DFT results

When vanadium on the tungsten site in a sheet of WOF3 (1/4 substitution) is calculated with N12, the density of states within about 0.4 eV of the Fermi energy is 0.409 states/eV per atom, the spin polarization around the Fermi energy is -17.39 %, the total magnetization of the cell is 0.211 μB and the largest on-site spin moment is 1.029 μB.

We ran r2SCAN on neutral antisite platinum on the magnesium sublattice (site 3 of 3) in Pt6MnMg5 (Immm, No. 71) (24-atom cell, chemical potentials of the pure elements) and found that its defect formation enthalpy ΔHf is 1.47 eV.

We ran HSEsol+SOC on Al2In3As4Sb(010) (Imm2, No. 44) (4.3 Å thick layer) (remark: doubtful: it includes the strain energy of another functional's geometry) and found that its surface energy σ is 0.55 J m-2.

We ran HSE06 on a neutral platinum vacancy defect in PtSc3C (Imma, No. 74) (30-atom cell, chemical potentials of the pure elements) (remark: doubtful: it includes the strain energy of another functional's geometry) and found that its defect formation enthalpy ΔHf is 3.18 eV.

When RuCo4Cu3 (Pmmm) is calculated with r2SCAN, the density of states within about 0.4 eV of the Fermi energy is 0.607 states/eV per atom, the spin polarization around the Fermi energy is -46.28 % and the largest on-site spin moment is 1.994 μB.

We ran HSE06 on neutral antisite selenium on the palladium sublattice (site 2 of 3) in AgPd3Se6 (R3, No. 146) (40-atom cell, chemical potentials of the pure elements) (remark: doubtful: it includes the strain energy of another functional's geometry) and found that its defect formation enthalpy ΔHf is 2.06 eV.

We ran HSE06+D3 on a free-standing 2D crystal of GaIn3Te2Se2 (Pm, No. 6) (thickness of 2 layers) and found that its computed E_gap is 1.52 eV.

When Al3Ni7(010) (C2/m, No. 12) (3.6 Å thick layer) is calculated with r2SCAN, the vacuum work function is 4.72 eV.

When a neutral As-on-Ni antisite in NiZnAs (F-43m) (24-atom cell) is calculated with PBEsol+DMFT, the maximum long-time d-shell magnetic moment in the paramagnetic phase is 0.041 μB and the largest unscreened (instantaneous) d-shell local moment is 0.934 μB.

We ran r2SCAN+D4 on Al3PAsSb (P3m1) and found that its computed largest Eg near the Fermi energy is 0.768 eV and its computed HOMO-LUMO energy gap ΔEHL is 0.768 eV.

When palladium on the platinum site (site 1 of 3) in Pt4Zr3 (R-3, No. 148) (1/16 substitution) is calculated with TM (remark: doubtful: it includes the strain energy of another functional's geometry), the substitution energy E_sub is 0.42 eV.

When the (110) surface of CaLaYAg (P4mm) (12.8 Å film) is calculated with PBEsol, the surface energy σ is 0.81 J m-2.

When a neutral In-on-Al antisite (site 1 of 3) in In3GaAl3P7 (Imm2) (28-atom cell, from the pure elements) is calculated with r2SCAN+D4, the defect formation enthalpy ΔHf is 0.73 eV.

When a neutral interstitial copper atom in TlAgS (Pnma, No. 62) (24-atom cell, chemical potentials of the pure elements) is calculated with HSE06 (remark: doubtful: it includes the strain energy of another functional's geometry), the defect formation enthalpy ΔHf is 1.13 eV.

When Ir5Co3 (Cmmm) is calculated with r2SCAN, the density of states within about 0.4 eV of the Fermi energy is 1.098 states/eV per atom, the spin polarization around the Fermi energy is -16.31 % and the largest on-site spin moment is 1.990 μB.

We ran PET-OMat-S (machine-learned potential) on copper on the nickel site in Ni3NbSe4 (P-43m, No. 215) (1/12 substitution) and found that its substitution energy E_sub is -0.08 eV.